Calculated properties

| crystal | case | theory | remark | result |
|---|---|---|---|---|
| neutral As atom interacting with a neutral Nb atom in vacuum | lowest electronic state found, relative to the separate atoms | scalar-relativistic r2SCAN | not checked against measurements | interaction energy at a separation of 0.7 Å 635.9 eV; interaction energy at a separation of 0.8 Å 386.4 eV; interaction energy at a separation of 0.9 Å 245.8 eV; interaction energy at a separation of 1 Å 159.5 eV; interaction energy at a separation of 1.1 Å 104.0 eV; interaction energy at a separation of 1.2 Å 67.67 eV |
| neutral Nb atom interacting with a neutral Xe atom in vacuum | lowest electronic state found, relative to the separate atoms | scalar-relativistic PBE0 | not checked against measurements | interaction energy at a separation of 2.4 Å 0.926 eV; interaction energy at a separation of 2.6 Å 0.234 eV; interaction energy at a separation of 2.8 Å -0.013 eV; interaction energy at a separation of 3 Å -0.077 eV |
| neutral K atom interacting with a neutral Cu atom in vacuum | lowest electronic state found, relative to the separate atoms | scalar-relativistic Hartree-Fock | not checked against measurements | interaction energy at a separation of 0.5 Å 1051.7 eV; interaction energy at a separation of 0.6 Å 558.1 eV; interaction energy at a separation of 0.7 Å 308.3 eV; interaction energy at a separation of 0.8 Å 182.4 eV; interaction energy at a separation of 0.9 Å 114.7 eV; interaction energy at a separation of 1 Å 74.79 eV |
| neutral Lu atom interacting with a neutral Os atom in vacuum | lowest electronic state found, relative to the separate atoms | scalar-relativistic r2SCAN | not checked against measurements; lacks spin-orbit coupling, which matters here | interaction energy at a separation of 1.8 Å -0.094 eV; interaction energy at a separation of 2 Å -3.125 eV |